Computed values

Within optB88-vdW, HfTaGe (No. 139) is found to have a volume of 18.6 Å³/atom.
Within PET-OMat-S (machine-learned potential), Ga₂GeS (No. 166) is found to have a volume of 19.1 Å³/atom.
Ta₅Rh (No. 123) was studied in BEEF-vdW, where its volume equals 17.6 Å³/atom.
ZnAlBiTe (R3m) was studied in LDA, where its volume equals 29.4 Å³/atom.
Within MACE-MPA-0 (machine-learned potential), MnGa (P213) (at 10 GPa) is found to have a volume of 13.3 Å³/atom.
Within PET-OMat-S (machine-learned potential), Co2RhAl3 (Cmmm) is found to have a volume of 12.3 Å³/atom.
Within EAM (force field), Mo₄Ag (No. 87) is found to have a volume of 16.2 Å³/atom.
Within r2SCAN, SrPtO₃ (No. 74) ((100) plane strained biaxially by -2%) is found to have a volume of 12.2 Å³/atom.